DFT results

compound; case; theory; remark; result
reaction AlH(Cp)* → AlH* + (Cp)* on Al/Sc-terminated Al3Sc(111); -; harmonic transition-state theory on rev-vdW-DF2; this method missed its lab check on barriers; "decadic logarithm of the forward rate coefficient in s⁻¹ at 200 °C 6.9; decadic logarithm of the forward rate coefficient in s⁻¹ at 300 °C 7.9; decadic logarithm of the forward rate coefficient in s⁻¹ at 400 °C 8.7; log10 of the backward rate constant in site⁻¹ s⁻¹ at 300 °C and unit coverages 4.0"
amorphous In-Ga-Zn oxide (In:Ga:Zn = 2:1:1); "O atom (bonded to 2 In, 1 Ga and 1 Zn; 3.38 Å from the defect) at an O vacancy (charge +2; the missing O was bonded to 2 In, 1 Ga and 1 Zn; nearest metals Zn at 2.2 Å, Ga at 2.4 Å, In at 2.4 Å, In at 2.6 Å and Zn at 3.5 Å)"; r²SCAN; "such values missed their lab check; a learned potential made the glass"; "¹⁷O QCC (C_Q) -2.36 MHz; EFG asymmetry parameter η 0.52"
(101) surface of α-cristobalite SiO2 with 4.9 F/nm²; "etch step (*O)SiF3 + *Si-F → *O-*Si + SiF4(g) (SiF4 leaving, with a neighbour's F; once the site has reacted with 2 HF), simulation cell with a 1.63 nm² cross-section parallel to the surface"; r2SCAN+rVV10; -; "r(Si-F) at the TS, bond formed 1.73 angstrom; Si-F separation at the saddle point (bond broken in the reaction) 1.98 angstrom; Si-O separation at the saddle point (bond broken in the reaction) 1.87 angstrom; minimum possible magnitude of the TS imaginary frequency 67 1/cm"
a 4-atom Rh cluster on monolayer MoS2; unreacted with the surface; HSE06+D3(BJ)//r2SCAN+rVV10; the same calculation in r2SCAN+rVV10 missed its lab check; energy of the heaped or upright form less the flat-lying form -0.23 eV